DFT results

Compound	Space group	Method	Result
LaIr4Sn2GeSb9	P1	r²SCAN+rVV10	bulk modulus 112 GPa
Mg3B6C	P6/m	r2SCAN	density 2.61 g/cm³; cohesive energy 5.03 eV/atom; states at Fermi level 0.237 per eV per atom